{"formula": "tetragonal barium lutetium oxide Ba3Lu2O6", "sg": "I4/mmm", "xc": "HSE06 with spin-orbit coupling where it matters, at 300 K", "electron density-of-states effective mass (HSE06) [m0]": 2.08}
{"formula": "Tl6WO12", "sg": "R-3", "xc": "HSE06 with spin-orbit coupling where it matters, at 300 K", "electron density-of-states effective mass (HSE06) [m0]": 0.19}
{"formula": "hexagonal GdInO3", "case": "carriers: electrons", "xc": "HSE06 with spin-orbit coupling where it matters, at 300 K", "remark": "without spin-orbit coupling", "electron density-of-states effective mass (HSE06) [m0]": 0.31}
{"formula": "olivine-type Ca2GeO4", "xc": "HSE06 with spin-orbit coupling where it matters, at 300 K", "electron density-of-states effective mass (HSE06) [m0]": 0.46}
{"formula": "Bi2SiO5", "sg": "Cmc21", "xc": "HSE06 with spin-orbit coupling where it matters, at 300 K", "electron density-of-states effective mass (HSE06) [m0]": 0.77}